First-principles data

Within PBEsol+DMFT, Fe7Sn (#139) is found to have a largest lasting moment of a d shell in the paramagnet of 2.427 μB and a largest instantaneous moment of a d shell of 2.667 μB.

BaCaTa2O6 (#123) (on the lattice of BaSrTa2O6) was studied in r2SCAN+rVV10, where its density of states within about 0.2 eV of the Fermi level equals 0.246 states/eV per atom.

Within DFT-PBEsol, Zr2Si (#189) is found to have a formation energy of -0.8 eV/atom. When Zr2Si (CuAl2 type, I4/mcm) is measured, the formation enthalpy is -50 kcal/mol, or -0.723 eV/atom (298 K).

Within DFT-PBEsol, MnAgIn2Te4 (I-42m) is found to have a lattice constant a of 6.486 Å, a lattice constant c of 12.53 Å, a density of 5.689 g/cm³ and a mean distance to the nearest neighbour of 2.706 Å.

Within DFT-r2SCAN, La4PdO7 (#12) (+0.5% uniaxial strain along [001]) is found to have a computed smallest direct gap of 1.153 eV.

Within rev-vdW-DF2, Hf3ZrS2Se6 (#156) is found to have a formation energy of -1.4 eV/atom.

Within optB88-vdW, BiSF (#186) is found to have a shear modulus (Hill average) of 16.15 GPa, a Young's modulus (Hill average) of 44.15 GPa, an elastic constant C11 of 96.66 GPa, an elastic constant C12 of 45.13 GPa and an elastic constant C13 of 42.33 GPa.

TiRuFeAl (#216) was studied in WC, where its volume equals 13 Å³/atom.

Within DFT (LDA), 2H-NbS2 (#194) is found to have a density of states within about 0.2 eV of the Fermi level of 0.856 states/eV per atom.

Within DFT-HSE06, Cs4Ag2AsSb (#38) is found to have an electron effective mass of 0.33 m_e.

Within r2SCAN+D3(BJ), YAlCl6 (C2) (+2% biaxial strain in the (001) plane) (remark: doubtful) is found to have a hole mass (harmonic mean over directions) of 1.764 m_e.

3R-AgAlO2 (+1.5% uniaxial strain along [11-20], other dimensions held) was studied in DFT-r2SCAN, where its onset of strong absorption (10 per μm) equals 3.396 eV, its reflectance at 589 nm equals 17.57 %, its refractive index at 589 nm equals 2.443, its extinction coefficient at 589 nm equals 0.000, its refractive index at 193 nm equals 0.919 and its extinction coefficient at 193 nm equals 1.102.

Co3Ga (Pm-3m) (-2% biaxial strain in the (001) plane) was studied in DFT-r2SCAN, where its magnetic moment equals 1.1 μB/atom.

Sc3Al (#221) (on the lattice of Sc3Sn) was studied in DFT (LDA), where its computed band gap equals 0.0 eV.

Within DFT-r2SCAN, hexagonal delafossite ScCuO2 (+4.5% shear strain between [11-20] and [1-100]) is found to have a computed band gap of 2.5 eV. Measurements on unstrained ScCuO2 (phase not stated) find an optical gap of 3.3 eV.

Within rev-vdW-DF2, GeIBr2 (#12) (at 2 GPa) is found to have a computed band gap of 1.6 eV.

Within DFT-PBEsol, Ir3Pd5 (#65) is found to have a volume of 14 Å³/atom.

Within DFT-PBEsol, HfPtSi (#189) (on the lattice of TiPtSi) is found to have a bulk modulus of 292 GPa.

Within DFT-PBEsol, MgZnSiAl2 (#107) is found to have a lowest optical phonon at the zone centre (negative if imaginary) of 87.99 cm⁻¹.

Within r2SCAN+SOC, K2Ga2As3 (#14) (+0.75% uniaxial strain along [100]) is found to have an electron effective mass of 0.19 m_e.

Within HLE16, Cs2TeCl2Br4 (#139) is found to have a mean electronic relative permittivity of 2.833, a long-wavelength refractive index (mean over directions) of 1.683 and a birefringence (extraordinary less ordinary index) of -0.091.

Within DFT-PBEsol, NaZn2AlSe4 (#121) is found to have a bulk modulus of 51 GPa.

Y2AlInN4 (#65) was studied in PET-OMAD-S (machine-learned potential), where its volume equals 13 Å³/atom.

Rb2AgP (Cmcm) was studied in DFT-PBEsol, where its formation energy equals -0.3 eV/atom.